{"formula": "InNaO", "sg": "P4/mmm, no. 123", "xc": "SevenNet-l3i5 (machine-learned potential)", "incompressibility [GPa]": 37}
{"formula": "AlAsIn2P2", "sg": "P3m1, no. 156", "case": "in the In2GaP2As lattice", "xc": "MACE-MPA-0 (machine-learned potential)", "incompressibility [GPa]": 68}
{"formula": "BaBiCdF", "sg": "P4/nmm, no. 129", "xc": "r2SCAN", "remark": "doubtful: the cell is unstable against strain in DFT", "incompressibility [GPa]": 40}
{"formula": "CaO6Zn5", "sg": "P3m1, no. 156", "xc": "MACE-MPA-0 (machine-learned potential)", "remark": "doubtful: the cell is unstable against strain in DFT", "incompressibility [GPa]": 112}